Bi2 Cd1 S4 [R-3m] (+0.75% [1-100] uniaxial strain) was studied in HSE06+D3, where its CBM effective mass equals 0.24 m₀.
Within PBEsol, rhombohedral bismuth iron oxide [R3c] (under biaxial strain of +1% in the (11-20) plane) (remark: doubtful) is found to have a CBM effective mass of 4.81 m₀.
Within PBEsol, In2 N5 Y3 [Immm] is found to have a CBM effective mass of 0.14 m₀.
Within rSCAN, PbBi2O6 [P-31m] is found to have a CBM effective mass of 0.38 m₀.